DFT results

Task: estimate the HSE06 result for substitutional N on an O site near the amorphous Al$_{2}$O$_{3}$/amorphous InGa$_{3}$Zn$_{2}$O$_{8}$ interface (6.3 Å from interface 1 in a-InGa$_{3}$Zn$_{2}$O$_{8}$, coordinated by 1 Ga, 2 In and 1 Zn) (remark: one site in one model).
Answer: spin-only total magnetic moment of the supercell, charge state +5 0.00 Bohr magnetons, nearest-neighbor distance of the N atom, to O, charge state +5 1.214 angstrom and IAO partial charge on N (charge state +5) 0.38 e

Q: What does HSE06 give for an O vacancy near the interface of amorphous La2O3 on amorphous SiO2 (0.5 Å into the amorphous La2O3 from interface 1, at a site bonded to 2 La + 1 Si) (remark: one site in one model)?
A: The spin-only total magnetic moment of the supercell, charge state 0 is 0.00 Bohr magnetons and the d$_{min}$(Si-La) across the vacancy, q = 0 is 3.33 angstrom.